Simulation summary

PET-OMat-S (machine-learned potential) gives a neutral Si monovacancy (V_Si) (next to 2 Hf, 6 Ni and 1 Ti) in Ni₄TiHf₂Si₄ (space group Immm) (33 atoms per supercell, pure elements as reference) a formation energy E_f of 3.05 eV.